Simulation summary

- Al4 O5 (#63): PBEsol unit-cell edge length a 3.004 angstrom, unit-cell parameter b 10.25 angstrom, cell parameter along the c axis 12.04 angstrom, theoretical density 3.365 g/cm3, avg. NN distance r_NN 1.825 angstrom, shortest Al nearest-neighbour distance 1.764 angstrom
- Ga2 K1 Na1 Te4 (#97), +2% [110] uniaxial strain: PBEsol unit-cell edge length a 8.345 angstrom, cell parameter along the c axis 6.826 angstrom, theoretical density 4.976 g/cm3, avg. NN distance r_NN 2.842 angstrom, shortest Ga nearest-neighbour distance 2.649 angstrom, longest Ga bond length in the first coordination shell 2.657 angstrom
- PdNiGe (P63/mmc): PBEsol unit-cell edge length a 4.187 angstrom, cell parameter along the c axis 5.239 angstrom, theoretical density 9.926 g/cm3, avg. NN distance r_NN 2.485 angstrom [measured: PdNiGe (PbFCl type, P4/nmm): density = 9.74 g/cm³ (X-ray density, X-ray diffraction)]
- In4S5Se (C2): PBE unit-cell edge length a 11.65 angstrom, unit-cell parameter b 6.691 angstrom, cell parameter along the c axis 7.204 angstrom, theoretical density 4.955 g/cm3, avg. NN distance r_NN 2.595 angstrom, conventional unit cell angle β 123.5 deg
- Mo2 Se7 Te1 W2 (#156): PBE+D3(BJ) unit-cell edge length a 3.303 angstrom, cell parameter along the c axis 25.70 angstrom, theoretical density 8.481 g/cm3, avg. NN distance r_NN 2.547 angstrom
- C1 Ge1 Sn2 (#6), under 6 GPa: PBEsol unit-cell edge length a 6.080 angstrom, unit-cell parameter b 2.759 angstrom, cell parameter along the c axis 8.603 angstrom, theoretical density 7.514 g/cm3, avg. NN distance r_NN 2.184 angstrom, shortest Ge nearest-neighbour distance 2.056 angstrom
- Bi1 Na1 S2 (#43): PBE unit-cell edge length a 8.151 angstrom, unit-cell parameter b 11.78 angstrom, cell parameter along the c axis 8.183 angstrom, theoretical density 5.006 g/cm3, avg. NN distance r_NN 2.719 angstrom
- InVSe4 (Pmn21): PBE+D3(BJ) unit-cell edge length a 3.465 angstrom, unit-cell parameter b 6.736 angstrom, cell parameter along the c axis 11.29 angstrom, theoretical density 6.066 g/cm3, avg. NN distance r_NN 2.513 angstrom, shortest V nearest-neighbour distance 2.402 angstrom